Simulation summary

When copper incorporated on the indium sublattice (CuIn) in Ni3Sn-type InTi$_3$ (25% Cu) is calculated with WC, the density of states within about 0.4 eV of the Fermi level is 1.403 states/eV per atom. We ran PBEsol+SOC on U2OsAl3 (P63/mmc) and found that its density of states within about 0.4 eV of the Fermi level is 1.757 states/eV per atom, its largest spin moment on one atom is 1.618 μB and its largest orbital moment on one atom, in size is 1.133 μB. We ran DFT (PBEsol) on ordered Ta$_{0.75}$Nb$_{0.25}$C (Fmm2) and found that its density of states within about 0.4 eV of the Fermi level is 0.745 states/eV per atom. We ran HSE06+D3(BJ) on niobium diselenide (P$\bar{6}$m2) and found that its density of states within about 0.4 eV of the Fermi level is 0.607 states/eV per atom. When titanium incorporated on the tantalum sublattice (TiTa) in SnTa$_2$ (I4/mmm) (1 in 18) is calculated with EV93, the density of states within about 0.4 eV of the Fermi level is 0.515 states/eV per atom. We ran rev-vdW-DF2 on Al$_7$Cr (Fm$\bar{3}$m) and found that its density of states within about 0.4 eV of the Fermi level is 0.522 states/eV per atom, its spin polarisation near the Fermi level is -3.80 % and its largest spin moment on one atom is 2.622 μB. When gallium incorporated on the aluminum sublattice (GaAl) in Al$_2$Ba$_2$CaPt$_7$ (C2/m) (1 in 6) is calculated with DFT (r2SCAN), the density of states within about 0.4 eV of the Fermi level is 0.363 states/eV per atom. We ran r2SCAN+D3(BJ)-ATM+SOC on a neutral vacancy on the niobium sublattice (VNb) in GaNbZr (P4/nmm) (24-atom cell) and found that its density of states within about 0.4 eV of the Fermi level is 0.769 states/eV per atom.